First-principles data

crystal, space group, case, method, E_vac − E_VBM [eV]
MgYAlGe2, P3m1, "(11-20) surface, 6.4 Å film", MVS, 4.46
Ti₂TaNi₂Al₅, "P4/mbm, #127", "(101) slab, slab thickness = 3.6 Å", r2SCAN meta-GGA, 4.07